Calculations on the initial uptake of HfCl4 after the inhibitor acetic acid (100 Pa; a layer with a one-molecule gap in each cell wherever it stays) on bare copper(111) versus amorphous SiO2, OH coverage 4.1 nm⁻² (precursor at 10 Pa) with transition-state theory on r²SCAN+rVV10 (no better than guessing on published processes) (remark: this method missed its lab check on sticking probabilities; first steps on ideal surfaces, not a film's selectivity; one patch of a glass that a learned potential made; the slab has a lower form; this approach missed its lab check on selectivity; uptake on Cu(111) is rough; uptake on SiO2 may be too low) yield a log10 of the uptake rate on Cu(111) over that on SiO2 (150 °C) of 0.0 and a log10 of the uptake rate on Cu(111) over that on SiO2 (250 °C) of 0.2.